1. monoclinic wolframite-type CuWO4 (001) surface (P2/c), 7.5 Å film: AM05 (remark: not the ground state) density of states within about 0.2 eV of the Fermi level 0.536 states/eV per atom
2. CaLa2Ir, thin film exposing the (11-20) face, about 8 Å thick (on the ordered crystal's own axes), with Ba for the outermost Ca: PBEsol density of states within about 0.2 eV of the Fermi level 1.356 states/eV per atom